{"formula": "trigonal ZrSn₂S₆ (zirconium tin sulfide)", "sg": "P3̄1m", "case": "substitutional As on the S site (As_S), 1 in every 18 substituted", "xc": "r2SCAN+D3(BJ)", "net spin magnetization integrated over the cell [μB]": 1, "largest atomic spin magnetic moment [μB]": 0.461}
{"formula": "rhombohedral Tl₂MnSnCl₆ (thallium manganese tin chloride)", "sg": "R3̄", "case": "substitutional In on the Mn site (In_Mn), 1 in every 4 substituted", "xc": "HSE06", "remark": "not the ground state", "net spin magnetization integrated over the cell [μB]": 16, "largest atomic spin magnetic moment [μB]": 4.550}
{"formula": "cubic Mg₆NiO₈ (magnesium nickel oxide)", "sg": "Fm3̄m", "case": "neutral Mg self-interstitial (Mgᵢ), supercell of 30 atoms", "xc": "PBEsol", "net spin magnetization integrated over the cell [μB]": 2, "largest atomic spin magnetic moment [μB]": 0.790}
{"formula": "monoclinic ThBaP₂O₈", "sg": "C2/c", "case": "neutral missing Th atom (v_Th), supercell of 48 atoms", "xc": "PBEsol", "net spin magnetization integrated over the cell [μB]": 4, "largest atomic spin magnetic moment [μB]": 0.292}
{"formula": "CdAt2", "sg": "R-3m", "case": "neutral At-on-Cd antisite (site 1 of 2), 24-atom cell", "xc": "rVV10", "remark": "doubtful: the moment doesn't fit the electron count, so bands are partly filled on this k-mesh", "net spin magnetization integrated over the cell [μB]": 0.544, "largest atomic spin magnetic moment [μB]": 0.183}
{"formula": "orthorhombic CaY₂O₄ (calcium yttrium oxide)", "sg": "Cmcm", "case": "substitutional Sr on the Y site (Sr_Y), 1 in every 8 substituted", "xc": "r2SCAN+D3(BJ)", "net spin magnetization integrated over the cell [μB]": 1, "largest atomic spin magnetic moment [μB]": 0.486}
{"formula": "monoclinic Cd₅B₃O₉F", "sg": "Cm", "case": "neutral missing B atom (v_B) (site 2 of 2), supercell of 36 atoms", "xc": "r2SCAN", "net spin magnetization integrated over the cell [μB]": 1, "largest atomic spin magnetic moment [μB]": 0.403}
{"formula": "L12-ordered PtFe₃", "case": "substitutional Ta on the Fe site (Ta_Fe), 1 in every 24 substituted", "xc": "HSE06", "net spin magnetization integrated over the cell [μB]": 72.85, "largest atomic spin magnetic moment [μB]": 3.401}